DFT results

At the DFT-r2SCAN level, monoclinic NaSr$_4$Sb$_3$O$_{12}$ in P2$_1$/c (300 K) shows a wavenumber below which modes carry 50% of the heat in a polycrystal with 100 nm grains of 59 1/cm and a wavenumber below which modes carry 90% of the heat in a polycrystal with 100 nm grains of 271 1/cm. According to DFT-r2SCAN, CaMn2As2 in P-3m1 (at 300 K) has a wavenumber below which modes carry 50% of the heat in a polycrystal with 100 nm grains of 83 1/cm and a wavenumber below which modes carry 90% of the heat in a polycrystal with 100 nm grains of 167 1/cm. At the r2SCAN+rVV10 level, tetragonal thulium oxyiodide (TmOI) in P4/nmm (300 K) shows a wavenumber below which modes carry 50% of the heat in a polycrystal with 100 nm grains of 74 1/cm and a wavenumber below which modes carry 90% of the heat in a polycrystal with 100 nm grains of 432 1/cm. According to r2SCAN+rVV10, monoclinic IrAsS$_4$ in C2/m (300 K) has a wavenumber below which modes carry 50% of the heat in a polycrystal with 100 nm grains of 92 1/cm and a wavenumber below which modes carry 90% of the heat in a polycrystal with 100 nm grains of 199 1/cm. At the DFT-r2SCAN level, tetragonal LiHgPS$_4$ in I$\bar{4}$ (300 K) shows a wavenumber below which modes carry 50% of the heat in a polycrystal with 100 nm grains of 25 1/cm and a wavenumber below which modes carry 90% of the heat in a polycrystal with 100 nm grains of 140 1/cm. According to DFT-r2SCAN, TbBi2O4I in P4/mmm (at 300 K) has a wavenumber below which modes carry 50% of the heat in a polycrystal with 100 nm grains of 73 1/cm and a wavenumber below which modes carry 90% of the heat in a polycrystal with 100 nm grains of 303 1/cm. At the r2SCAN+rVV10 level, trigonal Nd$_2$TeS$_2$ in P$\bar{3}$m1 (600 K) shows a wavenumber below which modes carry 50% of the heat in a polycrystal with 100 nm grains of 57 1/cm and a wavenumber below which modes carry 90% of the heat in a polycrystal with 100 nm grains of 115 1/cm. According to DFT-r2SCAN, monoclinic ZnSiP in C2/m (300 K) has a wavenumber below which modes carry 50% of the heat in a polycrystal with 100 nm grains of 130 1/cm and a wavenumber below which modes carry 90% of the heat in a polycrystal with 100 nm grains of 278 1/cm. According to DFT-r2SCAN, orthorhombic magnesium metasilicate (MgSiO$_3$) in Pbcn (600 K) has a wavenumber below which modes carry 50% of the heat in a polycrystal with 100 nm grains of 137 1/cm and a wavenumber below which modes carry 90% of the heat in a polycrystal with 100 nm grains of 504 1/cm. According to r2SCAN+U, tetragonal chromium(II,III) oxide (Cr$_3$O$_4$) in I4$_1$/amd (600 K) has a wavenumber below which modes carry 50% of the heat in a polycrystal with 100 nm grains of 125 1/cm and a wavenumber below which modes carry 90% of the heat in a polycrystal with 100 nm grains of 277 1/cm. At the r2SCAN+U level, pyrochlore Er$_2$Mn$_2$O$_7$ (600 K) shows a wavenumber below which modes carry 50% of the heat in a polycrystal with 100 nm grains of 80 1/cm and a wavenumber below which modes carry 90% of the heat in a polycrystal with 100 nm grains of 389 1/cm. At the DFT-r2SCAN level, tetragonal In$_2$WO$_6$ in P4$_2$/mnm (300 K) shows a wavenumber below which modes carry 50% of the heat in a polycrystal with 100 nm grains of 93 1/cm and a wavenumber below which modes carry 90% of the heat in a polycrystal with 100 nm grains of 201 1/cm. At the r2SCAN+rVV10 level, monoclinic CaLa$_2$Se$_4$ in P2/m (300 K) shows a wavenumber below which modes carry 50% of the heat in a polycrystal with 100 nm grains of 55 1/cm and a wavenumber below which modes carry 90% of the heat in a polycrystal with 100 nm grains of 130 1/cm. At the r2SCAN+rVV10 level, Cu2HgGeTeSe3 in Cm (at 300 K) shows a wavenumber below which modes carry 50% of the heat in a polycrystal with 100 nm grains of 43 1/cm and a wavenumber below which modes carry 90% of the heat in a polycrystal with 100 nm grains of 100 1/cm. According to DFT-r2SCAN, tetragonal lithium ytterbium fluoride (300 K) has a wavenumber below which modes carry 50% of the heat in a polycrystal with 100 nm grains of 61 1/cm and a wavenumber below which modes carry 90% of the heat in a polycrystal with 100 nm grains of 289 1/cm. According to DFT-r2SCAN, BiCuNiS3 in P212121 (at 600 K) has a wavenumber below which modes carry 50% of the heat in a polycrystal with 100 nm grains of 31 1/cm and a wavenumber below which modes carry 90% of the heat in a polycrystal with 100 nm grains of 101 1/cm. At the DFT-r2SCAN level, monoclinic La$_2$N$_2$Se in C2/c (600 K) shows a wavenumber below which modes carry 50% of the heat in a polycrystal with 100 nm grains of 63 1/cm and a wavenumber below which modes carry 90% of the heat in a polycrystal with 100 nm grains of 253 1/cm. According to r2SCAN+rVV10, hexagonal CrMoSe$_4$ in P$\bar{6}$m2 (600 K) has a wavenumber below which modes carry 50% of the heat in a polycrystal with 100 nm grains of 76 1/cm and a wavenumber below which modes carry 90% of the heat in a polycrystal with 100 nm grains of 127 1/cm. At the DFT-r2SCAN level, MgTa2O6 in P321 (at 300 K) shows a wavenumber below which modes carry 50% of the heat in a polycrystal with 100 nm grains of 78 1/cm and a wavenumber below which modes carry 90% of the heat in a polycrystal with 100 nm grains of 224 1/cm. At the DFT-r2SCAN level, trigonal SrPdWO$_6$ in P312 (300 K) shows a wavenumber below which modes carry 50% of the heat in a polycrystal with 100 nm grains of 67 1/cm and a wavenumber below which modes carry 90% of the heat in a polycrystal with 100 nm grains of 226 1/cm. At the DFT-r2SCAN level, cubic calcium scandate (CaSc$_2$O$_4$) in Fd$\bar{3}$m (300 K) shows a wavenumber below which modes carry 50% of the heat in a polycrystal with 100 nm grains of 106 1/cm and a wavenumber below which modes carry 90% of the heat in a polycrystal with 100 nm grains of 301 1/cm. According to DFT-r2SCAN, ringwoodite (magnesium orthosilicate) (300 K) has a wavenumber below which modes carry 50% of the heat in a polycrystal with 100 nm grains of 197 1/cm and a wavenumber below which modes carry 90% of the heat in a polycrystal with 100 nm grains of 379 1/cm. At the DFT-r2SCAN level, monoclinic Ca$_2$Hf$_3$O$_8$ in C2/m (600 K) shows a wavenumber below which modes carry 50% of the heat in a polycrystal with 100 nm grains of 62 1/cm and a wavenumber below which modes carry 90% of the heat in a polycrystal with 100 nm grains of 229 1/cm. According to r2SCAN+U, rhombohedral Sr$_3$ZnNiO$_6$ in R$\bar{3}$c (600 K) has a wavenumber below which modes carry 50% of the heat in a polycrystal with 100 nm grains of 74 1/cm and a wavenumber below which modes carry 90% of the heat in a polycrystal with 100 nm grains of 290 1/cm.